Simulation summary

K2O6TaW [Fm-3m]
functional: GGA-PBE
mass per unit volume: 7.04 g/cm3
decomposition energy (negative if stable): 30 meV per atom
cohesive energy Ec: 6.08 eV atom⁻¹
total density of states (TDOS) at EF: 0.17 per eV per atom